Simulation summary

1. MoGe2 in Pnma, (010) surface, 5.2 Å film: GGA-PBE work function φ 4.5 eV
2. rock-salt LaSb in Fm-3m, (001) surface, 16.4 Å film: GGA-PBEsol work function φ 3.9 eV
3. HfSTe in P3m1, sheet, 2 layers: PBE+D3(BJ) (remark: doubtful) work function φ 4.8 eV
4. Sb2SeTe2, point defect P_Se in a sheet, P doping level: 25%: GGA-PBEsol (remark: doubtful) work function φ 5.0 eV
5. TiZrSi2(010) surface in #31, 20.1 Å thick layer: GGA-PBE work function φ 2.5 eV
6. ZrPtSi in Pnma, (001) surface, 18.8 Å film: rev-vdW-DF2 work function φ 4.2 eV
7. YCl in R-3m, sheet, 2 layers: PBE+D3(BJ) work function φ 4.8 eV
8. Pt3S2Se4 in C2/m, (010) surface, 16.7 Å film: GGA-PBEsol work function φ 5.2 eV
9. Sn2Cu2La(100) surface in #129, 6.8 Å thick layer: GGA-PBE work function φ 4.0 eV
10. Ba2TiNbS6 in P-3m1, (10-10) surface, 5.8 Å film: GGA-PBEsol work function φ 3.7 eV
11. Ti2W3NbC6(010) surface in #12, 4.6 Å thick layer: GGA-PBEsol work function φ 4.3 eV
12. W2TaN3(10-10) surface in #189, 8.6 Å thick layer: GGA-PBEsol work function φ 4.6 eV
13. Ti3NbN4 in P4/mmm, (110) surface, 8.6 Å film: GGA-PBE work function φ 2.9 eV
14. WMoTe4 in Pm, sheet, 2 layers: PBE+D3(BJ) work function φ 4.4 eV
15. FeN, thin (110)-oriented layer, ~9 Å thick, outermost Fe replaced by Ni: revPBE work function φ 4.7 eV
16. half-Heusler SnAuLu(110) surface, 9.3 Å thick layer: GGA-PBE (remark: doubtful) work function φ 3.6 eV
17. TiSi, (100) film, about 7 Å thick, with Zr for the outermost Ti: PW91 work function φ 3.3 eV
18. Sb, thin (11-20)-oriented layer, thickness ≈ 11 Å: GGA-PBEsol work function φ 4.4 eV
19. IrNi3 in R-3m, (11-20) surface, 7.8 Å film: optB88-vdW work function φ 4.5 eV
20. NbTa2N3(10-10) surface in #189, 4.5 Å thick layer: GGA-PBE work function φ 4.7 eV
21. TiSi2-type TiGe2(001) surface, 13.1 Å thick layer: r²SCAN work function φ 4.2 eV
22. Fe, thin (001)-oriented layer, ~7 Å thick, outermost Fe replaced by Mn: GGA-PBE work function φ 3.8 eV
23. TiGeSi(110) surface in #22, 8.5 Å thick layer: RPBE work function φ 3.9 eV
24. MoTaSe4 in #8, ultrathin sheet, number of layers: 2: PBE+D3(BJ) work function φ 5.4 eV
25. W(110) surface, 8.9 Å thick layer: SCAN work function φ 4.9 eV; vs experiment: work function 5.27 eV ((110) face)
26. TiNbN2(10-10) surface in #164, 7.6 Å thick layer: GGA-PBEsol work function φ 4.0 eV
27. TiNiSi2 in Pmn21, (100) surface, 9.5 Å film: r²SCAN+rVV10 work function φ 4.4 eV
28. LaFeGe3 in I4mm, (100) surface, 6.5 Å film: GGA-PBEsol work function φ 4.0 eV
29. AlB2-type ZrB2(11-20) surface, 6.3 Å thick layer: RPBE work function φ 3.5 eV; vs experiment: ZrB2 (P6/mmm): work function 3.74 eV (298 K)
30. Cu in Fm-3m, (111) surface, 16.8 Å film: RPBE work function φ 4.6 eV; vs experiment: work function 4.76 eV ((111) face, photoelectric)
31. PdAu2, (001) film, about 12 Å thick, with Ag for the outermost Au: r²SCAN+SOC work function φ 4.2 eV
32. MoWSi4(100) surface in #65, 4.5 Å thick layer: GGA-PBEsol work function φ 4.4 eV